Crystal & Symmetry & Case & Method & Remark & Total magnetic moment per atom [μB per atom] \\
\hline
EuGa intermetallic & C2/m, No. 12 & (001) surface, 10.5 Å film & hybrid DFT (HSE06) & - & 3.57 \\
FeIr2Rh & I4/mmm & (100) surface, 5.7 Å film & DFT (r2SCAN) & - & 1.00 \\
cobalt nickel germanide (CoNiGe) & - & film, in (10$\bar{1}$0) orientation,, about 11 Å thick (on the ordered crystal's own axes), with Ru for the outermost Co & hybrid DFT (HSE06) & - & 0.55 \\
strontium manganese nickel germanide (SrMnNiGe$_{2}$) & I$\bar{4}$m2, No. 119 & - & hybrid DFT (HSE06) & - & 0.71 \\
UAu$_{2}$Al$_{2}$ intermetallic & Cmme, No. 67 & - & DFT (PBEsol) & not the ground state & 0.47 \\
Mn$_{4}$PdNi$_{5}$ intermetallic & Pmmm, No. 47 & - & DFT (r2SCAN) & doubtful: it relaxed to a cell whose proportions differ from the given one's by over 8% & 1.98 \\
europous chloride & Pnma, No. 62 & - & HSE03 & - & 2.33 \\
MnAu8Cu2 & C2/m & - & hybrid DFT (HSE06) & - & 0.41 \\
Co3Cu4 & R3 & - & DFT (PBEsol) & - & 0.65 \\
gadolinium cobalt aluminum germanide (Gd$_{2}$CoAl$_{4}$Ge$_{2}$) & I4/mmm, No. 139 & (101) surface, 8.0 Å film & vdW-DF2 & - & 1.60 \\
Ta2Co3Au2 & R-3m & (0001) surface, 6.6 Å film & DFT (PBEsol) & - & 0.24 \\
magnesium chromium aluminum oxide (MgCrAlO$_{4}$) & Imma, No. 74 & - & DFT (PBEsol) & - & 0.43 \\
HfTiVSe6 & Cm & sheet, 2 layers & rVV10 & - & 0.13 \\
NiPt & P3m1 & (11-20) surface, 8.0 Å film & DFT (r2SCAN) & - & 0.68 \\
Hf$_{6}$Fe$_{5}$Co intermetallic & Immm, No. 71 & (001) surface, 6.6 Å film & DFT (PBEsol) & doubtful & 0.23 \\
HfVO4 & C2/m & - & DFT (PBEsol) & - & 0.17 \\